{"compound": "Nb5W2", "space_group": "I4/mmm", "method": "r²SCAN", "unscreened plasma frequency [eV]": 7.28, "RMS Fermi velocity [×10⁵ m/s]": 6.03, "interconnect figure of merit ρλ [×10⁻¹⁶ Ω m²]": 6.15, "lowest free-carrier plasma energy [eV]": 6.14, "maximum plasma energy ħω_p [eV]": 7.79, "product of resistivity and electron mean free path along the most favourable axis [×10⁻¹⁶ Ω m²]": 5.33}
{"compound": "orthorhombic Ni₂MnIrO₈", "space_group": "Cmmm, #65", "method": "r2SCAN+U", "net magnetic moment μ [Bohr magnetons per atom]": 0.12}
{"compound": "YMgCo", "space_group": "C2/m", "method": "r²SCAN", "unscreened plasma frequency [eV]": 1.79, "RMS Fermi velocity [×10⁵ m/s]": 2.16, "interconnect figure of merit ρλ [×10⁻¹⁶ Ω m²]": 37.1, "lowest free-carrier plasma energy [eV]": 1.55, "maximum plasma energy ħω_p [eV]": 2.08, "product of resistivity and electron mean free path along the most favourable axis [×10⁻¹⁶ Ω m²]": 29.5}
{"compound": "Cu2BeBr4", "space_group": "I-42m", "method": "r²SCAN", "electron DOS mass m_de [m_e]": 0.29, "effective density of states for electrons at T = 300 K [cm⁻³]": 3.9e+18, "energy separation between the two lowest conduction bands [eV]": 1.52, "hole effective mass m_h* [m_e]": 2.4, "valence band DOS mass [m_e]": 3.6, "effective density of states for holes at T = 300 K [cm⁻³]": 1.7e+20}
{"compound": "SrRh6Sb3As", "space_group": "P-6m2", "method": "r²SCAN", "shear modulus G [GPa]": 63.3, "Young's modulus of elasticity [GPa]": 168, "ν": 0.33, "calculated density [g cm⁻³]": 9.75, "bulk modulus B [GPa]": 160, "universal elastic anisotropy index": 0.05}
{"compound": "cubic Ti₂PtAl", "space_group": "F4̄3m, #216", "method": "r²SCAN", "formation energy from the elements [eV per atom]": -0.80}
{"compound": "Ca2GeB2O7", "space_group": "P-421m", "method": "r2SCAN shifted to the HSE06 gap", "direct absorption edge (α = 1 μm⁻¹) [eV]": 6.61, "calculated optical absorption onset relative to E_g [eV]": 0.16, "direct absorption edge (α = 10 μm⁻¹) [eV]": 7.19, "α_dir(589 nm) [per μm]": 0.00, "ideal solar cell efficiency η (thickness L = 0.5 μm, direct absorption) [%]": 0.0}
{"compound": "Ca2CoNi3Ge4", "space_group": "P-4m2", "method": "r²SCAN", "Ca 3d PDOS at E_F (states/eV/Ca atom)": 0.30, "Co 3d PDOS at E_F (states/eV/Co atom)": 0.65, "Ni 3d PDOS at E_F (states/eV/Ni atom)": 0.43, "Ge 4s PDOS at E_F (states/eV/Ge atom)": 0.029, "Ge 4p PDOS at E_F (states/eV/Ge atom)": 0.34}